Simulation summary

When Au2Ag (Cmcm) is calculated with r2SCAN meta-GGA, the volume per atom is 17 Å³ per atom.